{"formula": "Ca2AlCrO5", "sg": "Ima2", "xc": "r²SCAN+U", "u_rms(Ca) along a at 298 K [Å]": 0.071, "root-mean-square displacement of calcium atoms along b at 298 K [Å]": 0.074, "root-mean-square displacement of calcium along the c axis at 298 K [Å]": 0.089, "u_rms(Al) along a at 298 K [Å]": 0.058, "root-mean-square displacement of aluminum atoms along b at 298 K [Å]": 0.063, "root-mean-square displacement of aluminum along the c axis at 298 K [Å]": 0.065}